{"compound": "trigonal GeTe", "space_group": "P3m1", "system": "2D sheet, 3 layers", "method": "DFT (LDA)", "calculated smallest direct gap [eV]": 0.847}
{"compound": "(010)-oriented orthorhombic AgK2S4V surface", "space_group": "Fddd", "system": "6.4 Å film", "method": "hybrid DFT (HSE06)", "calculated smallest direct gap [eV]": 2.400}
{"compound": "monoclinic I4LiY", "space_group": "P2/m", "system": "2D sheet, 1 layer", "method": "HSE06+D3", "calculated smallest direct gap [eV]": 3.300}
{"compound": "tetragonal AsCdK", "space_group": "P4/nmm", "method": "DFT-PBEsol", "calculated smallest direct gap [eV]": 0.194}
{"compound": "HfO2", "space_group": "C2/m", "system": "(100) surface, 10.3 Å film", "measured": "bulk HfO2 (phase not stated): smallest direct gap = 5.9 eV", "method": "DFT (r2SCAN)", "calculated smallest direct gap [eV]": 4.760}
{"compound": "monoclinic Cl2H3Rb5", "space_group": "C2/m", "method": "r²SCAN+D3(BJ)-ATM+SOC", "calculated smallest direct gap [eV]": 3.752}
{"compound": "AgGaS4Zn2", "system": "(100) slab, about 11 Å thick ({110} on the underlying tetragonal axes), with Se for the outermost S", "method": "HISS+SOC", "calculated smallest direct gap [eV]": 2.775}
{"compound": "BaCeN2", "space_group": "P63/mmc", "system": "(11-20) surface, 9.1 Å film", "method": "HISS", "calculated smallest direct gap [eV]": 1.209}
{"compound": "(010)-oriented monoclinic AgInMg2S4 surface", "space_group": "Cm", "system": "4.1 Å film", "method": "hybrid DFT (HSE06)", "calculated smallest direct gap [eV]": 3.153}
{"compound": "LuO4V", "system": "(001) slab, about 8 Å thick (on the ordered crystal's own axes), with S for the outermost O", "method": "hybrid DFT (HSE06)", "calculated smallest direct gap [eV]": 1.975}
{"compound": "orthorhombic Hg2MgSSe2", "space_group": "Cmc21", "method": "hybrid DFT (HSE06)", "calculated smallest direct gap [eV]": 1.247}
{"compound": "(100)-oriented orthorhombic GaInSSe surface", "space_group": "Pmn21", "system": "5.8 Å film", "method": "HSE06+D3(BJ)", "calculated smallest direct gap [eV]": 1.275}
{"compound": "ZrTi2Sn2Se10", "space_group": "C2/m", "method": "HISS", "calculated smallest direct gap [eV]": 1.189}
{"compound": "Pb5S2SeTe2", "space_group": "Imm2", "method": "hybrid DFT (HSE06)", "calculated smallest direct gap [eV]": 0.784}
{"compound": "(001)-oriented monoclinic Cs2Po5 surface", "space_group": "C2/m", "system": "10.6 Å film", "method": "DFT (r2SCAN)", "calculated smallest direct gap [eV]": 0.423}
{"compound": "(110)-oriented tetragonal LiSe2Tl surface", "space_group": "I-42d", "system": "4.2 Å film", "method": "hybrid DFT (HSE06)", "calculated smallest direct gap [eV]": 2.471}
{"compound": "ScTaCo2Bi2", "space_group": "Pmn21", "system": "(100) surface, 4.3 Å film", "method": "hybrid DFT (HSE06)", "calculated smallest direct gap [eV]": 0.940}
{"compound": "monoclinic CaClO", "space_group": "C2/m", "method": "DFT (LDA)", "calculated smallest direct gap [eV]": 3.155}
{"compound": "orthorhombic SrTe4Y2", "space_group": "Cmcm", "method": "DFT (r2SCAN)", "calculated smallest direct gap [eV]": 1.264}
{"compound": "(11-20)-oriented trigonal Al2InN4Sc surface", "space_group": "P3m1", "system": "6.6 Å film", "method": "HSEsol", "calculated smallest direct gap [eV]": 2.641}
{"compound": "monoclinic Mo2Se6W", "space_group": "Cm", "method": "HSE06@PBE", "calculated smallest direct gap [eV]": 1.946}
{"compound": "(100)-oriented tetragonal AgCl2Cs surface", "system": "9.9 Å film", "method": "hybrid DFT (HSE06)", "calculated smallest direct gap [eV]": 4.129}
{"compound": "(11-20)-oriented trigonal Ba2H3I surface", "space_group": "P-3m1", "system": "6.7 Å film", "method": "hybrid DFT (HSE06)", "calculated smallest direct gap [eV]": 3.458}
{"compound": "InGa4AsSb4", "space_group": "Cm", "system": "(010) surface, 8.6 Å film", "method": "hybrid DFT (HSE06)", "calculated smallest direct gap [eV]": 1.443}